Calculations on a sheet of VSnSe4 with rev-vdW-DF2 yield a density of states within about 0.2 eV of the Fermi energy of 0.505 states/eV per atom, a degree of spin polarisation around EF of 55.83 % and a largest local spin magnetic moment μ_spin of 0.914 μ_B.
Calculations on CCrNNb in R3m, rhombohedral with LDA yield a density of states within about 0.2 eV of the Fermi energy of 0.604 states/eV per atom, a mean Fermi speed of 2.509 10⁵ m/s, a degree of spin polarisation around EF of 37.33 % and a largest local spin magnetic moment μ_spin of 1.551 μ_B.
With PBE, we obtain for Pd2PtRuSi4 in Pm, monoclinic a density of states within about 0.2 eV of the Fermi energy of 0.372 states/eV per atom.
With r²SCAN+D3(BJ), we obtain for CaCdGe in P-62m, hexagonal (remark: doubtful) a density of states within about 0.2 eV of the Fermi energy of 0.057 states/eV per atom.
Calculations on Fe2NiPd in P4/mmm, tetragonal (biaxially strained by -1.5% in the (001) plane) with vdW-DF-C09 yield a density of states within about 0.2 eV of the Fermi energy of 0.607 states/eV per atom, a degree of spin polarisation around EF of -43.67 % and a largest local spin magnetic moment μ_spin of 2.749 μ_B.
Calculations on GeNi3PtSi3 in Pm, monoclinic with PBE yield a density of states within about 0.2 eV of the Fermi energy of 0.315 states/eV per atom.
With PBEsol, we obtain for Ni3Sb in Fm-3m (on the lattice of Ni3Al) a density of states within about 0.2 eV of the Fermi energy of 0.549 states/eV per atom, a mean Fermi speed of 5.998 10⁵ m/s and a largest local spin magnetic moment μ_spin of 0.000 μ_B.
Calculations on InSbTe3 in Immm (at 4 GPa) with LDA (remark: doubtful) yield a density of states within about 0.2 eV of the Fermi energy of 0.339 states/eV per atom.
Calculations on CN4Ti5 in I4/m, tetragonal (biaxially strained by +1.6% in the (001) plane) with PBE yield a density of states within about 0.2 eV of the Fermi energy of 0.403 states/eV per atom, a strain energy per atom of 8.489 meV atom⁻¹ and a mean in-plane stress (negative in compression) of 8.633 GPa.
Calculations on TaNbRu2 in P4/mmm with rev-vdW-DF2 yield a density of states within about 0.2 eV of the Fermi energy of 0.868 states/eV per atom and a mean Fermi speed of 4.012 10⁵ m/s.
Calculations on AgOsS3 in R3c, rhombohedral (biaxially strained by -2% in the (0001) plane) with revPBE yield a density of states within about 0.2 eV of the Fermi energy of 0.662 states/eV per atom.
With PBE, we obtain for Pb3Si3Sn2 in Pm, monoclinic (at 3 GPa) a density of states within about 0.2 eV of the Fermi energy of 0.377 states/eV per atom.
With LDA, we obtain for ordered Zr0.5Ti0.5Si in Pmc21, orthorhombic (uniaxially strained by +1% along [001]) a density of states within about 0.2 eV of the Fermi energy of 0.318 states/eV per atom.
Calculations on BaHfO6Ti2 in P4/mmm, tetragonal (at 8 GPa) with revTPSS yield a density of states within about 0.2 eV of the Fermi energy of 0.443 states/eV per atom.
Calculations on indium(II) telluride (InTe) in Pm-3m, cubic with PBE+D3 (remark: doubtful) yield a density of states within about 0.2 eV of the Fermi energy of 0.584 states/eV per atom and a mean Fermi speed of 7.789 10⁵ m/s.
With PBEsol, we obtain for Co5Ge2Si3 in C2/m (+1.5% biaxial strain in the (001) plane, other dimensions held) a density of states within about 0.2 eV of the Fermi energy of 0.552 states/eV per atom, a degree of spin polarisation around EF of -0.48 %, a largest local spin magnetic moment μ_spin of 0.588 μ_B, a strain energy per atom of 5.899 meV atom⁻¹ and a mean in-plane stress (negative in compression) of 5.466 GPa.
Calculations on Ge3IrLa in I4mm, tetragonal with LDA yield a density of states within about 0.2 eV of the Fermi energy of 0.293 states/eV per atom.
With LDA, we obtain for CoAg in P-6m2 a density of states within about 0.2 eV of the Fermi energy of 1.318 states/eV per atom, a mean Fermi speed of 2.742 10⁵ m/s, a degree of spin polarisation around EF of -76.03 % and a largest local spin magnetic moment μ_spin of 1.683 μ_B.
Calculations on HfO6Sr2Ta in P4/mmm, tetragonal with PBE yield a density of states within about 0.2 eV of the Fermi energy of 0.210 states/eV per atom.
With PBE, we obtain for PtSi2Ti in Pmn21, orthorhombic a density of states within about 0.2 eV of the Fermi energy of 0.433 states/eV per atom.
With PBEsol, we obtain for TaNb3C2N2 in Pm a density of states within about 0.2 eV of the Fermi energy of 0.503 states/eV per atom.
Calculations on LuMo2V in P2/m, monoclinic with r2SCAN yield a density of states within about 0.2 eV of the Fermi energy of 0.927 states/eV per atom and a mean Fermi speed of 3.822 10⁵ m/s.
With r²SCAN+D4, we obtain for SrAl4 in I4/mmm (+1.5% biaxial strain in the (110) plane) a density of states within about 0.2 eV of the Fermi energy of 0.247 states/eV per atom.
With revPBE, we obtain for PdSi2Ti in P21/m, monoclinic (biaxially strained by +0.8% in the (100) plane) a density of states within about 0.2 eV of the Fermi energy of 0.347 states/eV per atom.
Calculations on Al5Mo3 in P4/mmm, tetragonal with PBEsol yield a density of states within about 0.2 eV of the Fermi energy of 0.722 states/eV per atom.
With r²SCAN+D3(BJ)+SOC, we obtain for IrPt6Rh in P-6m2, hexagonal (biaxially strained by -1.2% in the (0001) plane) a density of states within about 0.2 eV of the Fermi energy of 1.446 states/eV per atom.
Calculations on GaP2Sb in P-4m2, tetragonal with r2SCAN yield a density of states within about 0.2 eV of the Fermi energy of 0.428 states/eV per atom and a mean Fermi speed of 5.584 10⁵ m/s.
Calculations on Ag2CuAl2 in Immm (-0.5% biaxial strain in the (001) plane) with r2SCAN yield a density of states within about 0.2 eV of the Fermi energy of 0.284 states/eV per atom.
With PBE, we obtain for AsBiNi2 in P-6m2, hexagonal (biaxially strained by -0.75% in the (0001) plane) a density of states within about 0.2 eV of the Fermi energy of 0.597 states/eV per atom and a mean Fermi speed of 5.589 10⁵ m/s.
With PBEsol, we obtain for ordered ReS0.5Se1.5 in P3m1, trigonal a density of states within about 0.2 eV of the Fermi energy of 0.703 states/eV per atom.
Calculations on AlPt in P-6m2, hexagonal with LDA yield a density of states within about 0.2 eV of the Fermi energy of 0.257 states/eV per atom and a mean Fermi speed of 9.434 10⁵ m/s.
Calculations on Si2TiW in Imm2, orthorhombic with revPBE yield a density of states within about 0.2 eV of the Fermi energy of 0.358 states/eV per atom and a mean Fermi speed of 5.274 10⁵ m/s.